Simulation summary

[r2SCAN-D4//ωB97X-D3(BJ)] gas-phase dissociative electron attachment e⁻ + NHSiMe3 → (CH3)2SiNH + CH3⁻, parent molecule: trimethylsilylaminyl radical (remark: not checked against measurements): thermochemical threshold energy at 0 K = 1.89 eV
[r2SCAN + Boltzmann transport with a constant relaxation time] Ti₃O (P3̄1c, trigonal), r²SCAN geometry (remark: this method missed its lab check on Hall coefficients for a constant mean free path; the mean Hall coefficient's sign depends on the scattering that is assumed; so anisotropic that a polycrystal's value can lie far from the mean): ordinary weak-field Hall coefficient at 295 K (negative if electron-like) (field along a) = -5.85 ×10⁻¹⁰ m³/C, ordinary weak-field Hall coefficient at 295 K (negative if electron-like) (field along c) = 11.1 ×10⁻¹⁰ m³/C, ordinary weak-field Hall coefficient at 295 K (negative if electron-like) (averaged over directions) = -0.199 ×10⁻¹⁰ m³/C
[rev-vdW-DF2] RuF(ads) on N-precovered Ru(0001) with an N areal density of 5.9 × 10^14 cm⁻², surface cell area 1.02 nm² (remark: this method missed its lab check on clean surfaces): formation energy (against Ru(s), HF(g) and H2(g)) = 0.81 eV, change in adsorption energy from the clean surface (positive if weaker) = 0.56 eV
[transition-state theory on RPBE with rev-vdW-DF2's prefactor] a single Bi adatom on bare θ-TaN(0001), ending in Ta (remark: the same calculation in r2SCAN+rVV10 missed its lab check on barriers): rate per path of hopping in the easiest direction (25 °C) = 260000 s⁻¹, rate per path of hopping in the easiest direction (100 °C) = 6e+06 s⁻¹, rate per path of hopping in the easiest direction (250 °C) = 2.2e+08 s⁻¹, rate per path of hopping in the easiest direction (400 °C) = 1.6e+09 s⁻¹